Computed values

With DFT-PBEsol, we obtain for Sc3Nb4FeC8 (R-3m) a magnetic moment per atom of 0.00 μ_B/atom.